{"formula": "Ba2ZnO2Br2", "sg": "C2/m", "xc": "r2SCAN+rVV10", "calculated density [g cm⁻³]": 5.17, "energy relative to competing phases [meV/atom]": 11, "cohesive energy Ec [eV per atom]": 4.54}
{"formula": "KLaMgCl₆", "sg": "P3", "xc": "r2SCAN+rVV10", "calculated density [g cm⁻³]": 3.27, "cohesive energy Ec [eV per atom]": 4.12}
{"formula": "GdCo₄B₄", "sg": "P4₂/nmc", "xc": "r²SCAN", "calculated density [g cm⁻³]": 8.29, "energy relative to competing phases [meV/atom]": 21, "cohesive energy Ec [eV per atom]": 5.69, "D(EF) [per eV per atom]": 0.29}
{"formula": "NaZr₂N₃", "sg": "C2/m", "xc": "r²SCAN", "calculated density [g cm⁻³]": 5.53, "cohesive energy Ec [eV per atom]": 6.02}
{"formula": "NaAuTe", "sg": "Cmcm", "xc": "r2SCAN+rVV10", "calculated density [g cm⁻³]": 6.84, "energy relative to competing phases [meV/atom]": 37, "cohesive energy Ec [eV per atom]": 3.03}
{"formula": "ScZrTc", "sg": "P4/mmm", "xc": "r2SCAN+rVV10", "calculated density [g cm⁻³]": 6.62, "cohesive energy Ec [eV per atom]": 5.80, "D(EF) [per eV per atom]": 0.957}
{"formula": "SbOBr (antimony oxybromide)", "sg": "P2₁/m", "xc": "r2SCAN+D4", "calculated density [g cm⁻³]": 4.84, "energy relative to competing phases [meV/atom]": 22}
{"formula": "ThTi2O6", "sg": "C2/m", "experiment": "density 6 g/cm³ (β, brannerite, single crystal, directly measured)", "xc": "r²SCAN", "calculated density [g cm⁻³]": 6.07, "energy relative to competing phases [meV/atom]": 0, "cohesive energy Ec [eV per atom]": 7.21}
{"formula": "SrSb2SeF", "sg": "I4/mmm", "xc": "r2SCAN+rVV10", "calculated density [g cm⁻³]": 5.67, "cohesive energy Ec [eV per atom]": 3.99, "D(EF) [per eV per atom]": 0.104}
{"formula": "CdHSI", "sg": "Pmn2₁", "xc": "vdW-DF3-opt2", "calculated density [g cm⁻³]": 4.82, "energy relative to competing phases [meV/atom]": 11}
{"formula": "Li2CuAs", "sg": "P63/mmc", "xc": "r²SCAN", "calculated density [g cm⁻³]": 4.28, "energy relative to competing phases [meV/atom]": -15, "cohesive energy Ec [eV per atom]": 3.07, "D(EF) [per eV per atom]": 0.08}
{"formula": "ScZrCN", "sg": "P4/nmm", "xc": "r²SCAN", "calculated density [g cm⁻³]": 5.47, "energy relative to competing phases [meV/atom]": 45, "cohesive energy Ec [eV per atom]": 7.08, "D(EF) [per eV per atom]": 0.07}
{"formula": "Mg₅Sn₃", "sg": "P4/nmm", "xc": "r²SCAN", "calculated density [g cm⁻³]": 3.92, "energy relative to competing phases [meV/atom]": 56, "cohesive energy Ec [eV per atom]": 2.48, "D(EF) [per eV per atom]": 0.21}
{"formula": "Rh2TlP2", "sg": "I4/mmm", "xc": "r²SCAN", "calculated density [g cm⁻³]": 7.84, "cohesive energy Ec [eV per atom]": 4.50, "D(EF) [per eV per atom]": 0.326}
{"formula": "MgNiGa₂", "sg": "Cmcm", "xc": "r²SCAN", "calculated density [g cm⁻³]": 6.06, "energy relative to competing phases [meV/atom]": -2, "cohesive energy Ec [eV per atom]": 3.35, "D(EF) [per eV per atom]": 0.33}
{"formula": "RbSeO₂F", "sg": "Ama2", "case": "NM calculation", "xc": "r²SCAN", "calculated density [g cm⁻³]": 3.51, "cohesive energy Ec [eV per atom]": 3.62}